DFT results

Crystal	Symmetry	Case	Method	Remark	Result
beta-Si₃N₄	-	B-P pair (B_Si–P_Si), charge 0, C1 symmetry, local vibrational mode: the 3rd highest of 6, mostly of atoms other than the defect's P and B, in a phonon gap	r²SCAN	-	share of the mode's kinetic energy (on an N 1.67 Å from the defect's P) 0.28; share of the mode's kinetic energy (on an N 1.69 Å from the defect's P) 0.28; share of the mode's kinetic energy (on an N 1.58 Å from the defect's B) 0.03; share of the mode's kinetic energy (on an N 1.64 Å from the defect's P) 0.03; share of the mode's kinetic energy (on the defect's B) 0.02
wurtzite GaN	P63mc	interstitial N next to interstitial N, charge +2, Cs symmetry, local vibrational mode: the 2nd highest of 8 found about its light atoms, shared by the defect's N and N	r²SCAN	the defect has a further local mode, which wasn't calculated	share of the mode's kinetic energy (on the other of the defect's two N) 0.49; share of the mode's kinetic energy (on one of the defect's two N) 0.32; share of the mode's kinetic energy (on an N 1.34 Å from the defect's N) 0.15; share of the mode's kinetic energy (on an N 1.36 Å from the defect's N) 0.04; angle of the motion from the c axis (for the other of the defect's two N) 84 degrees
diamond cubic Si	-	C-O pair (C_Si–Oᵢ), charge 0, Cs symmetry, local vibrational mode: the 2nd highest of 5	r²SCAN	-	share of the mode's kinetic energy (on the defect's C) 0.71; share of the mode's kinetic energy (on a Si 1.61 Å from the defect's O) 0.15; share of the mode's kinetic energy (on a Si 1.97 Å from the defect's C) 0.05; share of the mode's kinetic energy (on a Si 1.63 Å from the defect's O) 0.05; angle of the motion from a ⟨110⟩ direction (for the defect's C) 1 degrees
zinc-blende InP	F-43m	vacancy of In next to interstitial H, charge -2, C3v symmetry, local vibrational mode: the 3rd highest of 3, mostly of atoms other than the defect's H, in a phonon gap	r²SCAN	-	share of the mode's kinetic energy (on a P 1.42 Å from the defect's H) 0.65; share of the mode's kinetic energy (on a nearby In, the highest in share of 3 such) 0.09; share of the mode's kinetic energy (on a nearby In, the 2nd highest in share of 3 such) 0.09; share of the mode's kinetic energy (on a nearby In, the 3rd highest in share of 3 such) 0.09; share of the mode's kinetic energy (on the defect's H) 0.02
low quartz (SiO₂)	-	C-C pair (C_O–C_Si), charge +2, C1 symmetry, local vibrational mode: the 2nd highest of 4, mainly a stretch of O-C	r²SCAN	-	share of the mode's kinetic energy (on the other of the defect's two C) 0.56; share of the mode's kinetic energy (on an O 1.25 Å from the defect's C) 0.40; angle of the motion from the c axis (for the other of the defect's two C) 58 degrees
monoclinic HfO2	P21/c	Ba on Hf's site next to N on O's site, charge +3, at a 3-fold site of O, C1 symmetry, local vibrational mode: the highest of 2, mainly a stretch of O-N	r²SCAN	-	share of the mode's kinetic energy (on the defect's N) 0.61; share of the mode's kinetic energy (on an O 1.25 Å from the defect's N) 0.36; share of the mode's kinetic energy (on an O 1.28 Å from the defect's N) 0.03
4H-SiC	P63mc	P on C's site next to interstitial H, 4H polytype, charge 0, Cs symmetry, local vibrational mode: the 2nd highest of 3	r²SCAN	-	share of the mode's kinetic energy (on the defect's H) 0.94; angle of the motion from the c axis (for the defect's H) 90 degrees
corundum (Al₂O₃)	-	C-Hf pair (C_O–Hf_Al), charge -1, C1 symmetry, local vibrational mode: the highest of 2	r²SCAN	-	share of the mode's kinetic energy (on the defect's C) 0.85; share of the mode's kinetic energy (on an Al 1.85 Å from the defect's C) 0.06; angle of the motion from the c axis (for the defect's C) 44 degrees